First-principles data

Task: estimate the DFT (r2SCAN) result for Li2SeO4 in P21/c, No. 14.
Answer: formation energy -1.56 eV/atom
In experiments on Li2SeO4 (R-3), the formation enthalpy is -1127.7 kJ/mol (single crystal, 298.15 K, solution calorimetry).

Q: What does r2SCAN+rVV10 give for Ga3Sc2AlN6 in P31m (remark: doubtful: it includes the strain energy of another functional's geometry)?
A: The formation energy is -1.26 eV/atom.

Q: What does r2SCAN+D3(BJ)-ATM give for SbI3Cl8 in P-1, No. 2?
A: The formation energy is -0.67 eV/atom.

Q: What does BLYP give for Ni2CuSn in Ama2, No. 40 (remark: doubtful: it includes the strain energy of another functional's geometry)?
A: The formation energy is 0.08 eV/atom.